| Crystal | Symmetry | Case | experiment | Theory | Result |
|---|---|---|---|---|---|
| solid hydrogen peroxide (HO) | P41212 | under an applied pressure of 6 GPa | HO (solid, P41212) at ambient pressure: density 1.6434 g/cm³ (268.7 K); HO (tetragonal, P41212) at ambient pressure: a = 4.06, c = 8 Å | HSE06+D3 | lattice constant a 3.776 Å; lattice constant c 7.297 Å; density 2.172 g/cm³; mean distance to the nearest neighbour 0.998 Å; shortest distance from H to its first shell of neighbours 0.998 Å; longest distance from H to its first shell of neighbours 0.998 Å |
| orthorhombic TiMo5 | Cmmm | - | - | WC | density of states within about 0.2 eV of the Fermi level 0.472 states/eV per atom |